DFT results

r²SCAN+rVV10 run on Bi1 Ca1 La2 N1 (P4/mmm, no. 123) (remark: metallic, and in good metals electrons carry most of the heat) finished: Pugh ratio (K/G) = 1.79, speed of longitudinal sound waves = 4.20 km s⁻¹, S-wave velocity V_S = 2.38 km s⁻¹, mean sound velocity v_m = 2.64 km s⁻¹, Debye characteristic temperature = 267 K, minimal lattice thermal conductivity (k_min) = 0.57 W m⁻¹ K⁻¹
r²SCAN run on Au1 Hf2 In1 (P4/mmm, no. 123) (remark: metallic, and in good metals electrons carry most of the heat) finished: Pugh ratio (K/G) = 2.35, speed of longitudinal sound waves = 3.78 km s⁻¹, S-wave velocity V_S = 1.97 km s⁻¹, mean sound velocity v_m = 2.20 km s⁻¹, Debye characteristic temperature = 241 K, minimal lattice thermal conductivity (k_min) = 0.58 W m⁻¹ K⁻¹
r²SCAN run on Li7 Pb2 (P-3m1, no. 164) (remark: metallic, and in good metals electrons carry most of the heat) finished: Pugh ratio (K/G) = 1.26, speed of longitudinal sound waves = 3.39 km s⁻¹, S-wave velocity V_S = 2.10 km s⁻¹, mean sound velocity v_m = 2.32 km s⁻¹, Debye characteristic temperature = 261 K, minimal lattice thermal conductivity (k_min) = 0.61 W m⁻¹ K⁻¹
r²SCAN+rVV10 run on Ag1 Ba1 F1 Te1 (P4/nmm, no. 129) finished: Pugh ratio (K/G) = 2.67, speed of longitudinal sound waves = 3.33 km s⁻¹, S-wave velocity V_S = 1.66 km s⁻¹, mean sound velocity v_m = 1.87 km s⁻¹, Debye characteristic temperature = 191 K, minimal lattice thermal conductivity (k_min) = 0.44 W m⁻¹ K⁻¹
r²SCAN run on Dy1 Fe6 Ga6 (Immm, no. 71) (remark: metallic, and in good metals electrons carry most of the heat) finished: Pugh ratio (K/G) = 1.76, speed of longitudinal sound waves = 5.20 km s⁻¹, S-wave velocity V_S = 2.96 km s⁻¹, mean sound velocity v_m = 3.29 km s⁻¹, Debye characteristic temperature = 404 K, minimal lattice thermal conductivity (k_min) = 1.1 W m⁻¹ K⁻¹
r²SCAN run on Al8 Mo1 Zr3 (R3m, no. 160) (remark: metallic, and in good metals electrons carry most of the heat) finished: Pugh ratio (K/G) = 1.37, speed of longitudinal sound waves = 7.32 km s⁻¹, S-wave velocity V_S = 4.45 km s⁻¹, mean sound velocity v_m = 4.92 km s⁻¹, Debye characteristic temperature = 572 K, minimal lattice thermal conductivity (k_min) = 1.4 W m⁻¹ K⁻¹
r²SCAN run on ScMg2Pt (Cmcm) (remark: metallic, and in good metals electrons carry most of the heat) finished: Pugh ratio (K/G) = 2.67, speed of longitudinal sound waves = 4.47 km s⁻¹, S-wave velocity V_S = 2.23 km s⁻¹, mean sound velocity v_m = 2.51 km s⁻¹, Debye characteristic temperature = 275 K, minimal lattice thermal conductivity (k_min) = 0.68 W m⁻¹ K⁻¹
r²SCAN+rVV10 run on ordered InAs0.5P0.5 (I-42d, no. 122) finished: Pugh ratio (K/G) = 2.09, speed of longitudinal sound waves = 4.53 km s⁻¹, S-wave velocity V_S = 2.45 km s⁻¹, mean sound velocity v_m = 2.73 km s⁻¹, Debye characteristic temperature = 272 K, minimal lattice thermal conductivity (k_min) = 0.59 W m⁻¹ K⁻¹